Calculated properties

[optB88-vdW] ZrSSe (space group P3m1): elastic constant C33 = 40.11 GPa, elastic constant C44 = 10.42 GPa
[DFT (PBE)] cubic Cs2GeCl6 (space group Fm-3m), under biaxial strain of -2.25% in the (001) plane: lowest optical phonon at the zone centre (negative if imaginary) = 47.48 cm⁻¹